At the r²SCAN level, In6P4SbAs (Cm) (-3% biaxial strain in the (010) plane) shows a calculated bandgap of 0.44 eV.
According to HSE, RhTa$_3$Hf$_2$ (R-3m, #166) has a calculated bandgap of 0.00 eV.
At the r²SCAN level, Li2MgHgAs2 (P-4m2) shows a calculated bandgap of 0.51 eV.
At the GW (G0W0 from HSE06) level, zinc(II) oxide (P3m1, #156) shows a calculated bandgap of 2.97 eV. In the lab, ZnO (wurtzite, P63mc) shows a band gap of 3.37 eV.
According to rVV10, SrThBr6 (C2/m) (on the lattice of CaThBr6) has a calculated bandgap of 3.64 eV.
At the HISS level, Sn$_2$Hf$_2$O (P-3m1, #164) shows a calculated bandgap of 0.00 eV.
At the GGA-PBEsol level, In$_2$LiSbTe$_2$ (I-4m2, #119) ((110) in-plane biaxial strain of -1.5%) shows a calculated bandgap of 0.33 eV.
According to r2SCAN+rVV10, NbW$_2$Ta$_2$ (I4mm, #107) has a calculated bandgap of 0.00 eV.